With r2SCAN meta-GGA, we obtain for SrFeSi in P-6m2 a shear modulus of 29 GPa and a Young's modulus of 74 GPa.
With r2SCAN meta-GGA, we obtain for VYLiO4 in Cmcm a shear modulus of 46 GPa and a Young's modulus of 121 GPa.
Calculations on Ba2AuP2O8 in C2/m with r2SCAN meta-GGA yield a shear modulus of 23 GPa and a Young's modulus of 61 GPa.
With r2SCAN meta-GGA, we obtain for FeBiO3 in Cc a shear modulus of 26 GPa and a Young's modulus of 69 GPa.
With r2SCAN meta-GGA, we obtain for FeMn5Ti4Si2 in P2/m a shear modulus of 103 GPa and a Young's modulus of 244 GPa.
Calculations on Co8Fe7Sb in Pm-3m with r2SCAN meta-GGA yield a shear modulus of 103 GPa and a Young's modulus of 260 GPa.
Calculations on Mn4B3N in P-6m2 with r2SCAN meta-GGA yield a shear modulus of 154 GPa and a Young's modulus of 380 GPa.
With r2SCAN meta-GGA, we obtain for Ni4SrB4 in P4_2/n a shear modulus of 80 GPa and a Young's modulus of 208 GPa.
Calculations on CrZn3N4 in I-42m with r2SCAN meta-GGA yield a shear modulus of 70 GPa and a Young's modulus of 184 GPa.
Calculations on ZrNF in F-43m with r2SCAN meta-GGA yield a shear modulus of 74 GPa and a Young's modulus of 199 GPa.
With r²SCAN+U, we obtain for Fe6Ni3TeO15 in R3c a shear modulus of 85 GPa and a Young's modulus of 223 GPa.
Calculations on Cu2Pd3La2 in Cmcm with r2SCAN meta-GGA yield a shear modulus of 19 GPa and a Young's modulus of 54 GPa.
Calculations on BaGa12O19 in P63mc with r2SCAN meta-GGA yield a shear modulus of 87 GPa and a Young's modulus of 226 GPa.
With r²SCAN+U, we obtain for LiMoSiO4 in Pnma a shear modulus of 70 GPa and a Young's modulus of 176 GPa.
With r2SCAN meta-GGA, we obtain for Re2FePd in P-6m2 a shear modulus of 101 GPa and a Young's modulus of 269 GPa.
Calculations on Be7Zn3Cu20O40 in P3m1 with r2SCAN meta-GGA yield a shear modulus of 91 GPa and a Young's modulus of 236 GPa.
With r2SCAN meta-GGA, we obtain for CoGd in I4_1/amd a shear modulus of 36 GPa and a Young's modulus of 93 GPa.
Calculations on LiAlO2 in I-42d with r²SCAN+rVV10 yield a shear modulus of 60 GPa and a Young's modulus of 151 GPa.
With r²SCAN+U, we obtain for perovskite CrCaO3 a shear modulus of 108 GPa and a Young's modulus of 274 GPa.
Calculations on Nb3Ba3HO8 in C2/m with r2SCAN meta-GGA yield a shear modulus of 78 GPa and a Young's modulus of 200 GPa.
Calculations on V4BeO9 in P4/n with r²SCAN+U yield a shear modulus of 69 GPa and a Young's modulus of 176 GPa.
With r²SCAN+U, we obtain for Mo4Ga2O9 in P-3c1 a shear modulus of 71 GPa and a Young's modulus of 190 GPa.
Calculations on Li2BaMn4N4 in I4/mmm with r2SCAN meta-GGA yield a shear modulus of 49 GPa and a Young's modulus of 126 GPa.
With r²SCAN+U, we obtain for K2Co3(P2O7)2·2H2O in P2_1/c a shear modulus of 27 GPa and a Young's modulus of 72 GPa.
With r²SCAN+U, we obtain for Sc2Fe4O9 in R-3c a shear modulus of 77 GPa and a Young's modulus of 204 GPa.
With r²SCAN+rVV10, we obtain for HgGeSe in P2_1/m a shear modulus of 11 GPa and a Young's modulus of 30 GPa.
Calculations on AlBeLa2GeSi in P6_3mc with r2SCAN meta-GGA yield a shear modulus of 63.1 GPa and a Young's modulus of 150 GPa.
Calculations on Pd3CoGe2 in P-62m with r2SCAN meta-GGA yield a shear modulus of 46 GPa and a Young's modulus of 127 GPa.
With r²SCAN+rVV10, we obtain for AgInPo2 in I-42d a shear modulus of 10 GPa and a Young's modulus of 27 GPa.
Calculations on Cr3Si4O12 in P21 with r²SCAN+U+rVV10 yield a shear modulus of 80 GPa and a Young's modulus of 203 GPa.
With r²SCAN+U, we obtain for OsFeSr2O6 in I4/m a shear modulus of 75 GPa and a Young's modulus of 198 GPa.
Calculations on Al3Co in C2/m with r2SCAN meta-GGA yield a shear modulus of 92 GPa and a Young's modulus of 223 GPa.